Computed values

Sn6Fe4Mg [I-42m, tetragonal], (100) face, film 9.8 angstroms in thickness
functional: HSE06
density of electronic states g(E) within roughly 0.2 eV on either side of the Fermi level: 0.316 states/eV per atom
highest spin moment of any atom: 3.115 μB

Zn4Rh2Y [P4_2/mnm, tetragonal], (100) face, film 3.7 angstroms in thickness
functional: r2SCAN
remark: doubtful
electron work function: 4.09 eV

Pd3Bi [Pmma], (100) surface, 11.7 Å film
functional: PBEsol
surface energy per unit area: 1.06 J/m2

TiAlScO5 [Cmc2_1, orthorhombic], S atom occupying an O lattice site (site 4 of 5), substitution level 1/30
functional: HSE06
energy of substitution: 3.77 eV